| Formula | Space group | Theory | Result |
|---|---|---|---|
| hexagonal CdPb₂F₆ | P6̄2m | r2SCAN | density 8.42 g/cm³; energy above competing phases 27 meV/atom; cohesive energy 3.84 eV/atom |
| monoclinic vanadyl hydroxide (VO(OH)₂) | C2/c | r2SCAN+U | formation energy -1.78 eV per atom |